Q: What does optB88-vdW//rev-vdW-DF2 give for cubic platinum dialuminide (221) (Fm-3m, #225) (outer planes as cut: Al2/Pt/Al2/Pt at depths of 0.0/0.5/1.0/1.5 Å) (remark: not checked against measurements; the surface reconstructs far from this termination)?
A: The work function is 4.30 eV.

Q: What does r2SCAN on HSE06 geometries give for the (Ge_Si–V_O) defect complex in alpha-quartz silicon(IV) oxide (P3221, #154) (charge +1, spin 1/2, about C1 symmetry, nucleus: O with 2 Si at 1.61 Å, 4.28 Å from the atom with the most spin) (remark: this charge is never the stable one)?
A: The quadrupole coupling eQVzz/h of ¹⁷O is -5.14 MHz and the net spin on the atom (in its Voronoi cell) is 0.004 electrons.

Q: What does LC-ωPBE-D3(BJ)/SMD//B3LYP-D4 with no outer waters and a literature proton hydration energy give for the reaction [Cr(NH3)2(H2O)4]³⁺ ⇌ [Cr(NH3)2(OH)(H2O)3]²⁺ + H⁺ in aqueous solution (remark: the same calculation in ωB97M-V/SMD missed its lab check; the method's mean absolute error on like measurements is 4.1 log units)?
A: The pKa at 25 °C is -1.1.

Q: What does PBE0-D3(BJ)//ωB97X-D3(BJ) give for the gas-phase EI fragmentation IrO2(OH)2 + e⁻ → [IrO(OH)2]⁺ + O + 2e⁻ (remark: not checked against measurements)?
A: The thermochemical threshold energy at 0 K is 12.43 eV.

Q: What does PBEsol give for random substitution of lutetium by aluminum in cubic Al2Lu (Fd-3m, #227) (18% of Lu sites, equivalent to 5.9 per 100 total lattice sites)?
A: The density is 6.02 g/cm³ and the volume change from the perfect crystal with as many sites (uncertain by 0.5 points or more) is -1.7 %.

Q: What does r2SCAN give for tetragonal (P42/nmc) ZrO2 with Se on 1.56% of the anion sites (unstrained Zr32O63Se supercell) (remark: not checked against measurements; the tetragonal cell is distorted, and is tetragonal only on average; the cell is held, and may deform if free)?
A: The mean optical permittivity is 5.13.

Task: estimate the ωB97M-V//r2SCAN+rVV10 result for the reaction Zr(CH3)4* → Zr vacancy + Zr(CH3)4(g) at a top Zr atom (originally bonded to 6 F) on β-ZrF4 (-111) surface (1.80 nm² surface cell) (remark: not checked against measurements).
Answer: desorption energy of the etch product 0.73 eV

Task: estimate the r2SCAN+rVV10 result for the reaction O-[C4H12NSi]* + Ti(NMe2)4 → O-Ti(NMe2)3* + [C4H12NSi]NMe2* (Ti(NMe2)4 = tetrakis(dimethylamido)titanium) at a full inhibitor layer of bis(dimethylamino)dimethylsilane (bound by SiMe2(NMe2)2 + H* → SiC4H12N* + C2H7N; 2.0 per nm²), less one molecule per cell, on a-TiO2 with an OH site density of 4.1 sites/nm² (1.46 nm² supercell) (remark: not checked against measurements; from a constrained structure, not a true saddle; one patch of a glass that a learned potential made; the true top may be higher).
Answer: transition-state energy (relative to the separated reactants) 0.31 eV and activation barrier (from the adsorbed state) 1.92 eV

Task: estimate the r2SCAN result for Ge (Fd-3m) (under a constant hydrostatic pressure of 8 GPa, in tension along [100], other stresses relaxed, stress and strain counted from the hydrostatic state) (remark: past the first instability in r2SCAN).
Answer: strain enthalpy (at 22.5% tensile strain) 351.3 meV/atom, strain enthalpy (at 23.5% tensile strain) 377.4 meV/atom, strain enthalpy (at 25% tensile strain) 416.2 meV/atom and strain enthalpy (at 27.5% tensile strain) 477.4 meV/atom

Task: estimate the r2SCAN+rVV10 result for ZrO2, tetragonal, S.G. P42/nmc, 18.8% of cation sites occupied by Sn (no applied stress, one SQS realization with cell contents Zr26Sn6O64) (remark: not checked against measurements).
Answer: theoretical band gap (counting any defect levels) 4.30 eV

Task: estimate the r2SCAN+rVV10//rev-vdW-DF2 result for the reaction Ni(cyclo[CCHCHCHCH])* → Ni* + cyclo[CCHCHCHCH]* on Al/Ni-terminated NiAl(110) (remark: the same calculation in rev-vdW-DF2 missed its lab check; no saddle was found on the path).
Answer: energy of the proposed path's top above the adsorbed reactant 1.02 eV

Task: estimate the r2SCAN + Boltzmann transport with a constant mean free path result for La2PBr2 (P-3m1) (r2SCAN structure) (remark: this method missed its lab check; without dispersion, so weakly bound layers or chains may lie too far apart; so anisotropic that a polycrystal's value can lie far from the mean; numerically unsure, as it hardly conducts in one direction).
Answer: ordinary weak-field Hall coefficient at 295 K (negative if electron-like) (field along a) -4.60 ×10⁻¹⁰ m³/C, ordinary weak-field Hall coefficient at 295 K (negative if electron-like) (field along c) -9.09 ×10⁻¹⁰ m³/C and ordinary weak-field Hall coefficient at 295 K (negative if electron-like) (averaged over directions) -6.09 ×10⁻¹⁰ m³/C

Q: What does r2SCAN+rVV10 give for HfCl4 adsorbed on a full inhibitor layer of butanethiol (bound by BuSH → C4H9S* + H*; 4.4 per nm²), less one molecule per cell, on bare NiSi(010), in the setting Pnma, whose b is the shortest axis (1.13 nm² cell) (remark: the reference layer relaxed to a lower form; the slab has a lower form)?
A: The shortest distance from the molecule's Cl to the surface's Ni is 2.42 Å, the shortest distance from the molecule's Hf to an inhibitor's H is 2.07 Å, the shortest distance from the molecule's Hf to an inhibitor's S is 2.74 Å, the height of the precursor's Hf above the undisturbed layer's top heavy atom is -1.9 Å and the net Bader charge of the adsorbed molecule is -0.17 e.

Q: What does ωB97X-D3(BJ) give for gaseous HOCO (name: hydroxyformyl radical)?
A: The Hirshfeld charge on the OH group is 0.05 e, the Hirshfeld charge on the C atom is 0.17 e, the Hirshfeld charge on the O atom that bears no H is -0.21 e, the Hirshfeld spin population on the OH group is 0.14, the Hirshfeld spin population on the C atom is 0.61 and the Hirshfeld spin population on the O atom that bears no H is 0.24.

Q: What does HSE06 give for Fe on W's site beside a vacancy of Se in free-standing monolayer 2H-WSe2 (remark: a hybrid suits the metal reservoir poorly; a lower bound, as the guest's own compounds aren't counted; not checked against measurements)?
A: The formation energy when neutral (W-rich, with Fe from bcc Fe) is 3.72 eV and the formation energy when neutral (Se-rich, with Fe from bcc Fe) is 2.74 eV.

Task: estimate the r2SCAN-D4//ωB97X-D3(BJ) result for the gas-phase dissociative electron attachment e⁻ + IrCp(C2Me2)(CO) → IrCp(CO)⁻ + MeC≡CMe (C2Me2: 2-butyne) (remark: not checked against measurements).
Answer: thermochemical threshold energy at 0 K 0.95 eV